At the r2SCAN level, a neutral Cr monovacancy in tetragonal Ti₃CrN₄ in P4/mmm (relative to the pure elements, supercell of 32 atoms) shows a formation enthalpy of 0.72 eV. According to PBE, a neutral Zr monovacancy in C14 Laves phase ZrRe₂ (36-atom simulation cell, Zr-rich chemical potentials) has a formation enthalpy of 4.29 eV. According to MACE-MPA-0 (machine-learned potential), a neutral Zr monovacancy in monoclinic HfZr₂SnS₈ in C2/m (relative to the pure elements, supercell of 24 atoms) has a formation enthalpy of 6.28 eV. According to MACE-MPA-0+D3(BJ) (machine-learned potential), a neutral O vacancy in antiperovskite Li3OBr in Pm-3m (40-atom cell, from the pure elements) has a formation enthalpy of 5.73 eV. At the PBE level, neutral antisite Sr on the Ba sublattice in cubic BaSrZrNbO₆ in F-43m (relative to the pure elements, supercell of 40 atoms) (remark: doubtful: it includes the strain energy of another functional's geometry) shows a formation enthalpy of 0.02 eV. At the SevenNet-l3i5 (machine-learned potential) level, neutral antisite N on the Al sublattice in hexagonal Ti₂AlN in P6₃/mmc (relative to the pure elements, supercell of 32 atoms) shows a formation enthalpy of 1.83 eV. At the rSCAN level, a neutral Se monovacancy (site 2 of 2) in monoclinic KAg₃Se₂ in C2/m (relative to the pure elements, supercell of 36 atoms) (remark: doubtful: it includes the strain energy of another functional's geometry) shows a formation enthalpy of 1.90 eV. According to SevenNet-0 (machine-learned potential), a neutral Co monovacancy in tetragonal Ti₂IrCo in P4/mmm (relative to the pure elements, supercell of 32 atoms) has a formation enthalpy of 0.84 eV. At the MACE-MPA-0 (machine-learned potential) level, a neutral Cs monovacancy (site 2 of 2) in orthorhombic ordered Cs₀.₅Rb₀.₅Cl₀.₇₅Br₀.₂₅ in Pmm2 (in-plane biaxial strain of +0.8%, (100)-oriented ({110} in the tetragonal setting), supercell size 32 atoms, elemental reference states) shows a formation enthalpy of 3.00 eV. At the MACE-MPA-0 (machine-learned potential) level, a neutral Ir vacancy in hcp Ir in P63/mmc (36-atom cell, from the pure elements) shows a formation enthalpy of 1.44 eV. Experimentally, Ir (Fm-3m) has a vacancy formation energy of 1.97 eV. At the PBEsol level, a neutral H interstitial in 3C-SiC in F-43m (54-atom simulation cell, C-rich chemical potentials) shows a formation enthalpy of 2.29 eV. At the PET-OMat-S (machine-learned potential) level, a neutral Si monovacancy (site 4 of 10) in triclinic Ge₂Si₅ in P1 (28-atom simulation cell, Si-rich chemical potentials) shows a formation enthalpy of 2.74 eV. According to MACE-MPA-0 (machine-learned potential), a neutral Ga monovacancy in monoclinic NiGa₂S₄ in C2/m (relative to the pure elements, supercell of 28 atoms) (remark: doubtful: it includes the strain energy of another functional's geometry) has a formation enthalpy of 1.84 eV. At the WC level, a neutral O vacancy (next to 3 Mg and 3 Zn) in Mg2ZnO3 in P-3m1 (24-atom cell, from the pure elements) (remark: doubtful: it includes the strain energy of another functional's geometry) shows a formation enthalpy of 5.63 eV. At the rVV10 level, a neutral Al vacancy (site 1 of 3) in InAl3O6 in R3 (40-atom cell, from the pure elements) (remark: doubtful: it includes the strain energy of another functional's geometry) shows a formation enthalpy of 11.31 eV. At the SevenNet-0 (machine-learned potential) level, a neutral C monovacancy in trigonal Zn₅C₂Te in P31m (biaxial ε∥ = -2%, (0001) plane in the ordered lattice's basis, cell size 24 atoms, μi at pure-element values) shows a formation enthalpy of -1.31 eV. According to r2SCAN, neutral antisite Sc on the In sublattice in trigonal Sc₃InGa₂N₆ in P3m1 (relative to the pure elements, supercell of 48 atoms) has a formation enthalpy of -4.57 eV. At the SevenNet-0 (machine-learned potential) level, neutral antisite S on the Pb sublattice (site 2 of 6) in monoclinic Pb₆SSe₃Te₂ in Pm (relative to the pure elements, supercell of 24 atoms) shows a formation enthalpy of 1.66 eV. At the WC level, a neutral Sb monovacancy in trigonal CaZn₂AsSb in P3m1 (relative to the pure elements, supercell of 30 atoms) (remark: doubtful: it includes the strain energy of another functional's geometry) shows a formation enthalpy of 2.06 eV. According to PET-OMat-S (machine-learned potential), a neutral S monovacancy in a sheet of WSSe (relative to the pure elements, supercell of 36 atoms) has a formation enthalpy of 3.28 eV. At the r2SCAN+rVV10 level, a neutral native Ge interstitial in rhombohedral GeBiSbTe₄ in R3m (relative to the pure elements, supercell of 28 atoms) shows a formation enthalpy of 2.00 eV. According to PBEsol, a neutral Zn monovacancy (next to 3 S and 1 Se) in rhombohedral ordered ZnS₀.₅Se₀.₅ in R3m (relative to the pure elements, supercell of 28 atoms) has a formation enthalpy of 3.58 eV. At the PBE level, neutral antisite Se on the Ga sublattice (next to 1 Ga and 3 Se) in a sheet of ordered GaTe₀.₅Se₀.₅ (relative to the pure elements, supercell of 36 atoms) shows a formation enthalpy of 2.21 eV. At the PBE level, a neutral Si monovacancy (site 3 of 5) in orthorhombic ordered Ge₀.₁₂₅Si₀.₈₇₅ in Amm2 (32-atom simulation cell, Si-rich chemical potentials) (remark: doubtful) shows a formation enthalpy of 2.86 eV. At the LDA level, a neutral Ta monovacancy (site 2 of 2) in rhombohedral LiAgTa₂O₆ in R3 (relative to the pure elements, supercell of 40 atoms) (remark: doubtful: it includes the strain energy of another functional's geometry) shows a formation enthalpy of 14.36 eV. At the PBEsol level, a neutral Ba monovacancy in PbFCl-type BaFBr (relative to the pure elements, supercell of 24 atoms) shows a formation enthalpy of 10.11 eV. At the PBE level, a neutral Ag monovacancy (next to 8 Ag and 4 Al) in tetragonal AlAg in P4/mmm (24-atom simulation cell, Ag-rich chemical potentials) (remark: doubtful) shows a formation enthalpy of 0.68 eV. According to LDA, a neutral Se-on-Mo antisite in 2H-MoSe2 in P63/mmc (24-atom cell, Mo-rich) (remark: doubtful: it includes the strain energy of another functional's geometry) has a formation enthalpy of 6.27 eV. At the LDA level, neutral antisite Si on the Ti sublattice (site 1 of 2) in orthorhombic ordered Zr₀.₂₅Ti₀.₇₅Si₂ in C222 (relative to the pure elements, supercell of 24 atoms) shows a formation enthalpy of 4.10 eV. At the r2SCAN level, a neutral Ta-on-Hf antisite (next to 4 Hf and 10 Si) in Hf3TaSi8 in C222 (24-atom cell, from the pure elements) shows a formation enthalpy of 0.26 eV. According to PBE, a neutral Sb monovacancy (next to 3 Al and 1 Ga) in trigonal Ga₂AlPSb₂ in P3m1 (relative to the pure elements, supercell of 24 atoms) has a formation enthalpy of 2.84 eV. According to PBE, a neutral As monovacancy (next to 3 Al and 1 Ga) in CuPt-ordered Ga₀.₅Al₀.₅As (relative to the pure elements, supercell of 64 atoms) (remark: doubtful) has a formation enthalpy of 3.76 eV.